DFT results

Crystal & Case & Functional & Remark & Result \\
\hline
a-InGaZnO (In:Ga:Zn = 10:1:1) & 6 Ga atoms, sample 5, generated by quenching, no defect introduced & LAK on r2SCAN geometries & such values missed their lab check; a learned potential made the glass & mean size of the quadrupole coupling C_Q of ⁷¹Ga (over all) 16.3 MHz; mean size of the quadrupole coupling C_Q of ⁷¹Ga (over the 5 bonded to 4 O) 16.1 MHz \\
a-InGaO (In:Ga = 2:1) & 24 Ga atoms, sample 3, generated by quenching, no defect introduced & LAK on r2SCAN geometries & such values missed their lab check; a learned potential made the glass & mean size of the quadrupole coupling C_Q of ⁷¹Ga (over all) 18.9 MHz; mean size of the quadrupole coupling C_Q of ⁷¹Ga (over the 12 bonded to 4 O) 18.3 MHz; mean size of the quadrupole coupling C_Q of ⁷¹Ga (over the 10 bonded to 5 O) 21.1 MHz \\